Calculated properties

adsorbed Ta(CH₂) species on the N-terminated (101̄1) facet of ε-phase TaN by rev-vdW-DF2 => nearest surface N distance from adsorbate Ta 2.00 Å, shortest bond from adsorbate Ta to surface Ta 2.87 Å, nearest surface Ta distance from adsorbate C 2.35 Å, Ta–C bond length in the adsorbate 1.99 Å, d_max(C-H) within the adsorbate 1.15 Å, Ta–H bond length in the adsorbate 2.23 Å